Calculated properties

- Sn2TeSe (space group P21/m), temperature: 900, carriers: electrons, doping: 19: r²SCAN polar optical phonon (POP) fraction of intrinsic electron scattering at 900 K 73 %, intrinsic electron–polar-phonon scattering rate at 900 K 104.3 per ps, deformation potential constant E_1 for electrons 4.3 eV, ε_∞ used in AMSET 18.2
- MgCdSb4 (space group F222), temperature: 900, bands: hse06, carriers: electrons, doping: 19: AMSET without the carriers' screening of phonons (r2SCAN's bands fitted to HSE06's, with spin-orbit coupling) polar optical phonon (POP) fraction of intrinsic electron scattering at 900 K 77 %, intrinsic electron–polar-phonon scattering rate at 900 K 54.9 per ps, n-type electrical conductivity from AMSET at a carrier density of 10¹⁹ cm⁻³ and T = 900 K 150 S/cm, thermoelectric power from AMSET for 10¹⁹ electrons/cm³ at 900 K -306 μV K⁻¹
- O3W (space group Pbcm, no. 57): AMSET without the carriers' screening of phonons (r2SCAN's bands fitted to HSE06's, with spin-orbit coupling) polar optical phonon (POP) fraction of intrinsic electron scattering at 900 K 87 %, n-type power factor anisotropy at 900 K (AMSET, best-axis peak over worst-axis value at the same doping) 4.0, (S²σ)_max along the best-performing axis (n-type, T = 900 K, AMSET) 14.9 μW/(cm K²), n-type electrical conductivity from AMSET at a carrier density of 10¹⁹ cm⁻³ and T = 900 K 17 S/cm, AMSET-calculated mobility at 900 K for an electron concentration of 10¹⁹ cm⁻³ 10 cm²/Vs
- AgGaTeS (space group Cc), temperature: 900, bands: hse06, carriers: electrons, doping: 19: AMSET without the carriers' screening of phonons (r2SCAN's bands fitted to HSE06's, with spin-orbit coupling) polar optical phonon (POP) fraction of intrinsic electron scattering at 900 K 90 %, intrinsic electron–polar-phonon scattering rate at 900 K 76.5 per ps, thermoelectric power from AMSET for 10¹⁹ electrons/cm³ at 900 K -204 μV K⁻¹